At the r²SCAN+SOC level, the Zn₂WTi₅(100) surface [I4/mmm, No. 139] (9.0 Å thick film) (remark: doubtful: it includes the strain energy of another functional's geometry) shows a specific surface energy of 2.10 J m⁻².
At the HISS+SOC level, the HfTlS₂F(010) surface [P2₁/m, No. 11] (12.7 Å thick film) (remark: doubtful: it includes the strain energy of another functional's geometry) shows a specific surface energy of 0.50 J m⁻².
According to HSE, the Ga₂CuAu₄(110) surface [Pbam, No. 55] (10.9 Å thick film) (remark: doubtful: it includes the strain energy of another functional's geometry) has a specific surface energy of 0.81 J m⁻².
At the PBEsol+D3(BJ) level, the Al₄InP₄As(112̄0) surface [R3m, No. 160] (7.9 Å thick film) (remark: doubtful: it includes the strain energy of another functional's geometry) shows a specific surface energy of 1.13 J m⁻².
According to r²SCAN, the Zn₂Ni₃Zr(101̄0) surface [P3̄m1, No. 164] (7.2 Å thick film) has a specific surface energy of 1.81 J m⁻².
At the PET-OMat-S (machine-learned potential) level, the (001) surface of Sc2TiMnSi2 [P-4m2] (7.0 Å film) shows a specific surface energy of 0.87 J m⁻².
According to HSE, the Al₂Y₆C(111) surface [Fm3̄m, No. 225] (22.1 Å thick film) (remark: doubtful: it includes the strain energy of another functional's geometry) has a specific surface energy of 1.04 J m⁻².
According to r²SCAN, the D011 nickel trialuminide(001) surface (12.0 Å thick film) has a specific surface energy of 1.43 J m⁻².
At the r²SCAN+D4 level, the BeNaP(100) surface [P4/nmm, No. 129] (13.1 Å thick film) (remark: doubtful: it includes the strain energy of another functional's geometry) shows a specific surface energy of 0.69 J m⁻².
According to GGA-PBEsol, the SnZrHf(101̄0) surface [P6̄2m, No. 189] (20.0 Å thick film) has a specific surface energy of 1.98 J m⁻².
At the r²SCAN level, the Cu₂Ag₂Co₃(112̄0) surface [R3m, No. 160] (6.5 Å thick film) shows a specific surface energy of 1.42 J m⁻².
According to vdW-DF2, the (11-20) surface of Ru5Ni2 [R-3m] (6.6 Å film) (remark: doubtful: it includes the strain energy of another functional's geometry) has a specific surface energy of 1.92 J m⁻².